Calculated properties

| Crystal | Symmetry | Case | Method | Remark | Result |
|---|---|---|---|---|---|
| H₂* + Cl* → HCl* + H* on an Al-terminated Al₃Ti(110) slab | - | - | optB88-vdW//rev-vdW-DF2 | not checked against measurements | reaction energy with each species adsorbed separately 1.15 eV |
| dissociative electron attachment to gas-phase Si(NSi₂H₆) giving Si⁻ + NSi₂H₆ | - | - | CCSD(T)//ωB97X-D3(BJ) | not checked against measurements | thermochemical threshold E_th(0 K) 3.13 eV |
| Ru(chd) adsorbed on Ru(10-11) | - | chd: 1,3-cyclohexadiene | rev-vdW-DF2 | - | shortest Ru(adsorbate)–Ru(surface) bond length 2.33 Å; minimum bond length from adsorbed-species carbon to surface ruthenium 2.17 Å; longest C-C bond length in the adsorbate 1.53 Å; Ru–C bond distance in the adsorbate 2.08 Å |
| SiH₂Cl₂* on mixed Ru/Si-terminated RuSi(110) (CsCl structure) | - | - | RPBE//rev-vdW-DF2 | the same calculation in rev-vdW-DF2 missed its lab check on binding energies; some starts fell apart, so it may be short-lived | ΔG_ads (harmonic approximation, 200 °C, 10 Pa) 0.44 eV; ΔG_ads (harmonic approximation, 300 °C, 10 Pa) 0.69 eV; ΔG_ads (harmonic approximation, 400 °C, 10 Pa) 0.95 eV |
| pair of neutral Ti and Ru atoms in vacuum | - | head-on impact, CM-frame energies, lowest electronic state obtained | scalar-relativistic MP2 | not checked against measurements | r_min(E = 100 eV) 0.990 Å; r_min(E = 300 eV) 0.795 Å; r_min(E = 1000 eV) 0.587 Å; r_min(E = 3000 eV) 0.4044 Å |
| Cu1 Mg2 | Fddd | (001)-oriented top face, current direction [110], single-crystalline, specularity p = 0, setting with a < b < c | r²SCAN + a Boltzmann size-effect model | not checked against measurements; its bulk resistivity comes from a calculation that missed its lab check | film resistivity ρ at t = 5 nm, T = 295 K 18.1 μΩ cm; film resistivity ρ at t = 10 nm, T = 295 K 12.7 μΩ cm; film resistivity ρ at t = 20 nm, T = 295 K 9.57 μΩ cm |
| pair of neutral Ru and Os atoms in vacuum | - | lowest electronic state found, unrestricted calculation | scalar-relativistic r²SCAN | - | expectation value of the total spin-squared operator S² at r = 1.5 Å 2.01; expectation value of the total spin-squared operator S² at r = 1.6 Å 2.01; expectation value of the total spin-squared operator S² at r = 1.8 Å 2.01; expectation value of the total spin-squared operator S² at r = 2 Å 6.04 |
| gas-phase reaction SiF3(OH) → SiF2(OH) + F | - | - | ωB97M-V//PBE0-D3(BJ) | - | bond dissociation energy at 298 K (as an enthalpy) 683.1 kJ mol⁻¹; Gibbs free energy of reaction at 298 K and 1 bar 638 kJ mol⁻¹; Gibbs free energy of reaction at 500 K and 1 bar 607 kJ mol⁻¹; Gibbs free energy of reaction at 700 K and 1 bar 576 kJ mol⁻¹ |
| reaction N(CH3)2* + NH3* → HN(CH3)2* + NH2* on N-terminated ε-TaN(10-11) | - | - | RPBE//rev-vdW-DF2 | - | activation barrier with respect to the separately adsorbed reactants 1.18 eV |
| cleavage of a bond to H in SiH₃N(C(CH₃)(NCH₃))(CH₃)* forming SiH₂N(C(CH₃)(NCH₃))(CH₃)* and H* on CoSi(100) terminated by a mixed Co/Si layer | - | - | harmonic transition-state theory on r²SCAN+rVV10//rev-vdW-DF2 | the same calculation in rev-vdW-DF2 missed its lab check on barriers; it probably has a faster way to split; the slab's lower magnetic state isn't used | 200 °C forward rate constant, log10(k/s⁻¹) 13.0; 300 °C forward rate constant, log10(k/s⁻¹) 13.0; 400 °C forward rate constant, log10(k/s⁻¹) 13.1; lg(k_rev/s⁻¹) at 300 °C, site-normalised, unit coverages 11.6; log10 of the probability of reaction per surface impingement from the gas at 300 °C 0.0 |
| amorphous Si₂N₂O surface with 1.7 NH₂/nm², 3.4 OH/nm² and 3.4 NH/nm² | - | etch step (*NH)2(*O)Si(OH) + H2O(g) → (*NH)(*O)Si(OH)2 + *NH2 (H2O breaking the Si-N back bond), Si site with initial bond lengths Si-O 1.62, 1.66 Å and Si-N 1.70, 1.73 Å, breaking the 1.73 Å bond, 1.18 nm² cell | r²SCAN+rVV10 | its edge-sharing tetrahedra may be unusually reactive; one patch of a glass that a learned potential made; one site of one small amorphous model; the surface is metastable, as it has a lower form | product Si-O bond length (new bond) 1.63 Å; product N-H bond length (new bond) 1.01 Å |
| F on the O site of an amorphous HfO₂ film stacked between Ru(0001) electrodes | - | 3.0 Å from the electrode's outer plane at interface 1, in the amorphous HfO2, at a site bonded to 3 Hf + 1 Ru, 10.5×10¹³ per cm² | DFT (r2SCAN) | one site in one model; the defect moves or rebonds away from this site; includes another atom's leaving its site | Bader charge transfer from defect to electrode, in electrons gained by the electrode 0.33; closest-neighbor bond length of the F atom, to Hf 2.09 Å; Bader charge of the F atom -0.81 e |
| zero-bias MIM junction of FE Hf₀.₅Zr₀.₅O₂(111) (Pca2_1) with Ru(0001) on both sides | - | 6 cation planes thick, ordered alloy, hcp Ru strained to fit the film, abrupt single-domain model, polarization counted from cubic fluorite, with 1/2 F added for each outermost cation at its top interface, at the bottom electrode | r²SCAN+rVV10 | this method missed its lab check; includes any change in the interface's bonding | electron barrier with polarization pointing away from the electrode minus that with it pointing toward the electrode -0.17 eV; n-type Schottky barrier shift for P away from the electrode relative to P toward it, rescaled to a thick ferroelectric layer -0.15 eV; λ_eff of the electrode/film interface -0.020 Å |
| HCOOH/a-InGaZnO₄, clean amorphous surface | - | molecular adsorbate, areal density 0.86 nm⁻² | r²SCAN+rVV10 | one small patch, and a learned potential made the glass; at best metastable, as a reacted form is lower in r2SCAN+rVV10 | total Bader charge summed over the adsorbate atoms, net of nuclear charge 0.02 e; VL shift upon adsorption -0.49 eV |
| diamond cubic silicon | Fd3̄m | Al_Si–Feᵢ pair, charge 0, spin 3/2, about Cs symmetry, nucleus: Fe with 9 Si at 2.45 to 2.80 Å and 1 Al at 2.46 Å, part of the defect and with the most spin | PBEsol on HSE06 geometries | - | integrated spin magnetization in the atom's Voronoi volume 2.186 electrons |
| rhodium | Fm3̄m | solute Ni on the (111) surface, vicinal (332) face without reconstruction, 12.3 Å terraces separated by close-packed B ledges (triangular microfacets), one Ni solute per 8.0 Å of ledge, incorporated in place of an edge Rh atom | DFT (PBEsol) | converged only to about 0.04 eV | change in work function (Φ − Φ_clean) 0.10 eV |